tetragonal VLaS₄ [#88] by PBEsol0 => calculated minimum direct band gap 2.292 eV
SrCoIn [Pnma], on the lattice of SrIrIn by r2SCAN => D(E) averaged from about 0.4 eV below to about 0.4 eV above EF 1.156 states/eV per atom, polycrystalline shear modulus in the Voigt-Reuss-Hill approximation 15.98 GPa, E_VRH 42.73 GPa, isotropic Poisson ratio (VRH) 0.337, polycrystalline P-wave velocity 3.271 km/s, transverse elastic wave velocity in the polycrystal 1.620 km/s
orthorhombic Y₂S₂Te [#71] by PBEsol => formation energy per atom -1.90 eV atom⁻¹
B4NP2As [P3m1] by PBEsol => formation energy per atom -0.14 eV atom⁻¹